Formula	Space group	Case	Functional	Remark	Result
V5Pd	P4/mmm	-	v2-sregTM	-	DOS within ~0.2 eV of EF 1.097 states/eV per atom
La3Pt2CuIn3	P-62m	-	r2SCAN+D3(BJ)-ATM	-	DOS within ~0.2 eV of EF 0.567 states/eV per atom
C15 LaAl2	-	-	HSE	-	DOS within ~0.2 eV of EF 0.534 states/eV per atom
Hf4IrRhCo2	Amm2	-	HISS	-	DOS within ~0.2 eV of EF 0.297 states/eV per atom
RuNiCu	Imm2	ε = +2.4% along [010], all other strain components zero	GGA-PBEsol	-	DOS within ~0.2 eV of EF 1.586 states/eV per atom; mean Fermi speed 2.013 10⁵ m/s; elastic strain energy 5.462 meV per atom; stress along the uniaxial loading direction (positive for tension) 6.367 GPa
Ag2Cd2InGa	Pm	-	SCAN+rVV10	-	DOS within ~0.2 eV of EF 0.291 states/eV per atom
SrMg4Ag5	P4/mmm	-	PBEsol+SOC	doubtful	DOS within ~0.2 eV of EF 0.414 states/eV per atom
LaMgBi2	I4/mmm	-	v2-sregTM	doubtful	DOS within ~0.2 eV of EF 0.510 states/eV per atom